formula; space group; theory; electron effective mass m* [m_0]
C14H15NOS; Pc; r2SCAN+rVV10; 2.90
LiPuO2(AsO4); P-1; r²SCAN; 19.00
CrSbBr6; C2; r2SCAN+U+rVV10; 7.80
Cs2C3HO3N3·2H2O; Imm2; r²SCAN; 1.90